Mo(110)/m-HfO2(010)/Mo(110) stack with 5.6 extra O atoms per nm², Hf atom (bonded to 7 O at 2.08 to 2.27 Å; 3.1 Å into the monoclinic HfO2(010) from the electrode's outer plane) in a stack
functional: r²SCAN ΔSCF
remark: atoms' shifts narrowly missed their lab check; one small model of the interface; a final state screened by an electron from the metal, up to 1 eV under the poorly screened one; the shift's zero is unsure by a few tenths of an eV; the frozen core made Hf's shifts 21% too large in test molecules
core-level Hf 4f binding-energy shift (relative to the mean line 3 to 5.5 Å from the metal in the monoclinic HfO2(010)): 0.03 eV

O vacancy with one H inside, in amorphous GaZnO (cation ratio Ga:Zn = 1:5), charge -1, H coordinated by 2 Zn (1.63 Å, 1.87 Å), nearest-neighbour O of H at 2.49 Å
functional: r2SCAN
remark: a learned potential made the glass; this method's wavenumbers just missed their lab check
highest harmonic wavenumber of H: 1508 cm-1
Bader charge of H: -0.44 e